DFT results

Calculations on the band of the antisymmetric C-H stretch of CH3 bonded to Si (6 modes per cell) at the reacting site before the step O-SiMe3* + ZrCl4 → O-ZrCl3* + SiMe3Cl (earlier: SiMe3(NMe2) binds at O-H and loses NMe2 as HNMe2) on α-cristobalite SiO2(101) with a single-silanol density of 4.9 nm⁻² (cell area 1.6 nm²) with rev-vdW-DF2 yield an average length of the bonds undergoing the stretching vibration of 1.103 angstrom. Calculations on an O atom (bonded to 3 In; 2.56 Å from the defect) at an O vacancy with one H 3.1 Å away (charge -1; as H on metal; the missing O was bonded to 3 In; the metals nearest to the vacant site are In at 1.5 Å, In at 2.1 Å, In at 2.4 Å, Zn at 2.4 Å and In at 3.6 Å) in amorphous indium zinc oxide with an atomic In:Zn ratio of 2:1 with r2SCAN meta-GGA (remark: not checked against measurements; a learned potential made the glass; it may ionize in a larger cell; metals trap two of the electrons, and in HSE06 such forms are almost never as stable as charge +1; includes a lasting rearrangement of the glass; without the cell's charged background, about 0.2 eV higher per unit of positive charge; with the core hole its sign may differ) yield an initial-state O 1s core-level shift (CLS) from the mean O binding energy in the defect-free film of -0.50 eV and an O 1s BE shift (initial state only, same atom, defective minus pristine) of -0.34 eV.